Calculated properties

Compound; Symmetry; Case; Functional; Remark; Result; experiment
KCuAs; P6_3/mmc; -; revPBE; doubtful: it includes the strain energy of another functional's geometry; energy of formation -0.21 eV per atom; -
BaNiF4; Cmc21; +1.5% uniaxial strain along [100], other dimensions held; vdW-DF; doubtful; mean electron mass 1.85 electron masses; -
WMoP2Br2; P-6m2; at 4 GPa; PBE+D3(BJ); -; density of states within about 0.2 eV of the Fermi level 0.830 states/eV per atom; -
titanium monosilicide; Cmmm; -; PW91; -; "density of states within about 0.2 eV of the Fermi level 0.596 states/eV per atom; mean Fermi velocity 4.278 10⁵ m/s"; -
LaScY2O6; R3; -; GGA-PBE; -; elastic Debye temperature 445.9 K; -
HfWNbN3; Imm2; at 16 GPa; GGA-PBE; -; density of states within about 0.2 eV of the Fermi level 0.370 states/eV per atom; -
CoAgSi2; Pmc2_1; -; r²SCAN; doubtful: it includes the strain energy of another functional's geometry; energy of formation 0.00 eV per atom; -
ZnCd5Te6; P31m; -2% biaxial strain in the (0001) plane; r²SCAN; -; "energy relative to the unstrained cell 7.247 meV/atom; mean in-plane stress, positive in tension -1.617 GPa"; -
Cd2BiTaO6; R-3; -3% biaxial strain in the (0001) plane; revPBE; -; calculated smallest direct gap 2.111 eV; -
aragonite CaCO3; Pnma; -; GGA-PBEsol; doubtful; hole mass (harmonic mean over directions) 1.574 m_e; -
Na2InCl3; P-3m1; -; PET-OMAD-S (machine-learned potential); -; lowest optical phonon at the zone centre (negative if imaginary) 48.21 cm⁻¹; -
Al4TeSeS2; P3m1; -; r2SCAN+D3(BJ); -; mean electron mass 0.71 electron masses; -
aluminum chloride; R-3c; -; GGA-PBE; -; energy of formation -1.39 eV per atom; AlCl3 (CrCl3 type): formation enthalpy -704 kJ/mol (298 K)
Cu2ScAlO4; P-3m1; -; SevenNet-0 (machine-learned potential); -; "shear modulus (Hill average) 49.96 GPa; Young's modulus (Hill average) 133.9 GPa; elastic constant C11 187.8 GPa; elastic constant C12 76.15 GPa; elastic constant C13 92.32 GPa; elastic constant C33 464.3 GPa"; -
Zr2WTiSi4; Pm; -; RPBE; doubtful: it includes the strain energy of another functional's geometry; energy of formation -0.57 eV per atom; -
VMo2Si6; Fmmm; +1.5% biaxial strain in the (100) plane; MACE-MPA-0 (machine-learned potential); -; "energy relative to the unstrained cell 9.846 meV/atom; mean in-plane stress, positive in tension 7.710 GPa"; -